With r²SCAN on HSE06 geometries, we obtain for the N_C–Si_C center in cubic diamond (carbon) (charge 0, spin 1/2, about Cs symmetry, nucleus: C with 4 C at 1.53 to 1.55 Å, 2.35 Å from the atom with the most spin) (remark: in a test radical the isotropic part was over 25% off the all-electron value) an isotropic ¹³C hyperfine coupling constant of 28.6 MHz and an axial component b of the carbon-13 hyperfine tensor (A∥ = a + 2b) of 2.35 MHz. With PBEsol on HSE06 geometries, we obtain for the C_Si–Ga_Si center in 4H-silicon carbide (4H polytype, charge 0, spin 1/2, on the hexagonal site of Si and the quasi-cubic site of Si, about Cs symmetry, nucleus: C with 3 Si at 1.85 to 1.88 Å and 1 Ga at 1.98 Å, 3.28 Å from the atom with the most spin, mean of 2 alike) an isotropic ¹³C hyperfine coupling constant of 3.80 MHz, an axial component b of the carbon-13 hyperfine tensor (A∥ = a + 2b) of 6.15 MHz and a N↑ − N↓ in the atom's Voronoi cell of 0.058 electrons.